Calculated properties

crystal  space group  system  method  maximum host-atom displacement [Å]
zinc-blende aluminium antimonide  -  neutral Cu at an interstitial site (Cu$_\text{i}$), periodic cell with 32 atoms  GGA-PBEsol  0.023
wurtzite aluminium nitride  -  neutral interstitial Al (Al$_\text{i}$), +1% biaxial strain in the (0001) plane, 36-atom supercell  GGA-PBEsol  1.415
Ba$_2$SnTiO$_6$  Fm-3m, cubic  neutral interstitial O (O$_\text{i}$), periodic cell with 30 atoms  GGA-PBE  0.546
chalcopyrite copper gallium disulfide  -  neutral interstitial Cu (Cu$_\text{i}$), periodic cell with 32 atoms  r²SCAN  0.203
beta-trisilicon tetranitride  -  neutral Li at an interstitial site (Li$_\text{i}$), periodic cell with 42 atoms  GGA-PBEsol  0.067
ThCu$_2$Si$_2$  I4/mmm, tetragonal  neutral interstitial Cu (Cu$_\text{i}$), periodic cell with 25 atoms  r²SCAN  0.396
Hf3ZrO8  Amm2  neutral O vacancy (site 3 of 6), 24-atom cell  GGA-PBE  0.084
BaFe$_2$Al$_9$  P6/mmm, hexagonal  neutral interstitial Al (Al$_\text{i}$), periodic cell with 24 atoms  r²SCAN  1.099
ordered Sb$_2$Se$_{0.5}$Te$_{2.5}$  C2/m, monoclinic  neutral interstitial Sb (Sb$_\text{i}$), periodic cell with 30 atoms  PBE+D3(BJ)  0.375
beta-tin elemental silicon  I4$_1$/amd, tetragonal  neutral interstitial Si (Si$_\text{i}$), periodic cell with 32 atoms  GGA-PBEsol  0.551
tellurium (Te)  C2, monoclinic  neutral O at an interstitial site (O$_\text{i}$), -2% biaxial strain in the (11-20) plane, 24-atom supercell  PBE+D3(BJ)  0.450
Co$_3$NiSi$_8$  Cmmm, orthorhombic  neutral B at an interstitial site (B$_\text{i}$), periodic cell with 24 atoms  GGA-PBE  1.676